DFT results

Compound, Space group, Functional, Result
CsRbNaP, P-3m1, r2SCAN+rVV10, mean Bader atomic volume of cesium 42.0 Å3; mean Bader atomic volume of rubidium 31.1 Å3; mean Bader atomic volume of sodium 13.0 Å3; mean Bader atomic volume of phosphorus 54.2 Å3
tetragonal PdNaRb2F6, I4/mmm, r²SCAN, mean Bader atomic volume of rubidium 24.1 Å3; mean Bader atomic volume of sodium 7.6 Å3; mean Bader atomic volume of palladium 11.9 Å3; mean Bader atomic volume of fluorine 14.8 Å3
trigonal VSnMgCl6, P-31c, r2SCAN+U, mean Bader atomic volume of magnesium 5.5 Å3; mean Bader atomic volume of tin 22.8 Å3; mean Bader atomic volume of vanadium 11.4 Å3; mean Bader atomic volume of chlorine 30.2 Å3
orthorhombic CoZr3N, Cmcm, r²SCAN, mean Bader atomic volume of zirconium 15.3 Å3; mean Bader atomic volume of cobalt 22.5 Å3; mean Bader atomic volume of nitrogen 12.6 Å3
tetragonal Tc4Si7, P-4c2, r²SCAN, mean Bader atomic volume of technetium 15.7 Å3; mean Bader atomic volume of silicon 12.2 Å3
tetragonal PdFe3, P4/mmm, r²SCAN, mean Bader atomic volume of iron 11.5 Å3; mean Bader atomic volume of palladium 16.7 Å3
orthorhombic SnCaGe, Cmcm, r²SCAN, mean Bader atomic volume of calcium 14.8 Å3; mean Bader atomic volume of tin 33.1 Å3; mean Bader atomic volume of germanium 28.6 Å3
beta-Na2S2, P63/mmc, r²SCAN, mean Bader atomic volume of sodium 9.5 Å3; mean Bader atomic volume of sulfur 34.4 Å3
tetragonal AgPt4Pd4, I4/mmm, r²SCAN, mean Bader atomic volume of palladium 14.5 Å3; mean Bader atomic volume of platinum 16.3 Å3; mean Bader atomic volume of silver 14.2 Å3
K2ZnPH, P21/m, r²SCAN, mean Bader atomic volume of potassium 23.3 Å3; mean Bader atomic volume of zinc 18.7 Å3; mean Bader atomic volume of phosphorus 40.7 Å3; mean Bader atomic volume of hydrogen 15.3 Å3
BaLaAg5Al5, Pmmm, r²SCAN, mean Bader atomic volume of barium 25.1 Å3; mean Bader atomic volume of lanthanum 23.2 Å3; mean Bader atomic volume of silver 23.0 Å3; mean Bader atomic volume of aluminum 17.3 Å3
tetragonal Al4Mg8La, I4/mmm, r²SCAN, mean Bader atomic volume of lanthanum 28.0 Å3; mean Bader atomic volume of magnesium 9.7 Å3; mean Bader atomic volume of aluminum 41.2 Å3
hexagonal SnRhLa, P-62m, r²SCAN, mean Bader atomic volume of lanthanum 21.6 Å3; mean Bader atomic volume of rhodium 23.6 Å3; mean Bader atomic volume of tin 23.9 Å3
CsBeAsO4, Pna21, r²SCAN, mean Bader atomic volume of cesium 34.4 Å3; mean Bader atomic volume of beryllium 1.4 Å3; mean Bader atomic volume of arsenic 7.5 Å3; mean Bader atomic volume of oxygen 16.0 Å3
monoclinic Ga4Au2Y3, C2/m, r²SCAN, mean Bader atomic volume of yttrium 15.7 Å3; mean Bader atomic volume of gold 28.3 Å3; mean Bader atomic volume of gallium 20.5 Å3
monoclinic Rb2C2O4, P21/c, r²SCAN, mean Bader atomic volume of rubidium 26.0 Å3; mean Bader atomic volume of carbon 4.7 Å3; mean Bader atomic volume of oxygen 18.1 Å3
monoclinic InAgTlBr5, C2/c, r2SCAN+rVV10, mean Bader atomic volume of thallium 32.7 Å3; mean Bader atomic volume of silver 21.9 Å3; mean Bader atomic volume of indium 19.4 Å3; mean Bader atomic volume of bromine 38.4 Å3
orthorhombic AuCu2Sc, Pmmn, r²SCAN, mean Bader atomic volume of scandium 10.2 Å3; mean Bader atomic volume of copper 14.3 Å3; mean Bader atomic volume of gold 22.0 Å3
Ag3NiF7, C2/m, r2SCAN+U, mean Bader atomic volume of silver 16.3 Å3; mean Bader atomic volume of nickel 8.4 Å3; mean Bader atomic volume of fluorine 12.9 Å3
tetragonal Au5Rb4Fr, P4/mmm, r²SCAN, mean Bader atomic volume of francium 38.4 Å3; mean Bader atomic volume of rubidium 27.2 Å3; mean Bader atomic volume of gold 41.8 Å3
monoclinic TiEuO3Cl, C2/m, r²SCAN, mean Bader atomic volume of europium 15.7 Å3; mean Bader atomic volume of titanium 7.0 Å3; mean Bader atomic volume of oxygen 13.8 Å3; mean Bader atomic volume of chlorine 28.1 Å3
rhombohedral MoScN2, R-3m, r²SCAN, mean Bader atomic volume of scandium 8.2 Å3; mean Bader atomic volume of molybdenum 11.6 Å3; mean Bader atomic volume of nitrogen 11.2 Å3
tetragonal In2CuRh4Ni, P4/mmm, r²SCAN, mean Bader atomic volume of nickel 11.3 Å3; mean Bader atomic volume of rhodium 16.6 Å3; mean Bader atomic volume of copper 11.4 Å3; mean Bader atomic volume of indium 13.8 Å3
RbK2AgF4, Cmcm, r²SCAN, mean Bader atomic volume of rubidium 26.5 Å3; mean Bader atomic volume of potassium 19.3 Å3; mean Bader atomic volume of silver 20.6 Å3; mean Bader atomic volume of fluorine 17.7 Å3